Computed values

DFT (LDA) gives Cs3KAg4F12 in P422, No. 89 (remark: doubtful: it includes the strain energy of another functional's geometry) a ΔH_mix relative to CsAgF3 (I4/mcm) and KAgF3 (I4/mcm) of -0.021 meV/atom.
DFT (PBEsol) gives Co(Ru) in SrRu2GeP in I4mm, No. 107 (1 of 10 replaced) a substitution energy of 0.15 eV.
hybrid DFT (HSE06) gives TeSO4 in Ima2, No. 46 a V/N of 15.3 A^3/atom.
DFT (r2SCAN) gives Sc2PdCu2 in P4/mbm a DOS within ~0.2 eV of EF of 0.761 states/eV per atom.
DFT (PBEsol) predicts that RbKCu2H4 in F-43m, No. 216 has a hole conductivity effective mass (directional harmonic mean) of 0.628 m₀, a Voigt-Reuss-Hill Poisson ratio ν_VRH of 0.263, a longitudinal sound velocity vl (polycrystalline) of 4.378 km/s, a S-wave velocity of the polycrystalline material of 2.482 km/s and a θD^el of 341.4 K.
hybrid DFT (HSE06) predicts that Hf3TaPt4Si4 in Pm, No. 6 has a DOS within ~0.4 eV of EF of 0.295 states/eV per atom and a ΔH_mix relative to HfPtSi (Pnma) and TaPtSi (Pnma) of 7.887 meV/atom.
PBEsol+D3(BJ) gives strontium selenate(001) in P2_1/c, No. 14 (film thickness 6.9 Å) an ionization potential of 7.46 eV.
r2SCAN+SOC gives HfTaCN in R-3m, No. 166 (remark: doubtful: it includes the strain energy of another functional's geometry) an E_form of -1.23 eV atom⁻¹.
DFT (r2SCAN) predicts that In3GaP4 in I-42m, No. 121 has an a of 5.794 Å and a c lattice constant of 11.57 Å.
r2SCAN+D3(BJ) predicts that InGaAl2Se6 in Cm, No. 8 has an In–neighbour distance averaged over the 6 closest atoms of 2.745 Å and a Ga–neighbour distance averaged over the 6 closest atoms of 2.630 Å.
PET-OMat-S (machine-learned potential) gives Al(Si) (next to 3 Mo, 5 Si and 2 W) in W3MoGe2Si6 in C2/m, No. 12 (1 of 18 replaced) a substitution energy of 0.08 eV.
DFT (LDA) predicts that Ni4TeSSe6 in Cm, No. 8 (remark: doubtful: it includes the strain energy of another functional's geometry) has an E_form of -0.27 eV atom⁻¹.